Within r²SCAN, Ni5O4S (space group P63/mmc) is found to have a mean linear thermal expansion at 300 K in the full quasi-harmonic approximation by r2SCAN of 12.1 10⁻⁶/K and a share of the positive part of the expansion at 300 K that modes with a negative Grüneisen parameter cancel, by r2SCAN of 0.00 %.

ScOBr (space group Pnma) was studied in HSE, where its calculated band gap equals 4.8 eV.

Within r²SCAN, Zr6AsS4 (space group P-62m) is found to have a density of 5.77 g/cm³, a cohesive energy of 5.87 eV/atom and a states at Fermi level of 0.463 per eV per atom.

TlInGa2P4 (space group I-4) (bands: hse06, direction: fastest, kelvin: 300, field: 100, length: 50) was studied in ensemble Monte Carlo (on r2SCAN's valleys corrected by HSE06), where its electron mobility along the field by Monte Carlo equals 4000 cm²/(V s).

Within r2SCAN, from the optical spectrum, Ti4ON3 (space group Pm-3m) is found to have a plasma energy of the free electrons of 7.65 eV.

Within r2SCAN+rVV10, Ca6As2Se3 (space group C2/m) is found to have a density of 3.25 g/cm³, an energy above competing phases of 102 meV/atom and a cohesive energy of 4.30 eV/atom.

Within r²SCAN, the (010) YSbO4 surface (space group C2/c) is found to have an ionization potential of 7.8 eV.

GaGe2 (space group Pmma) was studied in r²SCAN, where its density equals 5.54 g/cm³, its cohesive energy equals 3.41 eV/atom and its states at Fermi level equals 0.243 per eV per atom.